Calculated properties

formula	symmetry	system	method	substitution energy [eV]
Cs<sub>2</sub>PdSeTe	Cm	bromine dopant on a tellurium site, 1 in every 7 substituted	PET-OMat-S (machine-learned potential)	-0.46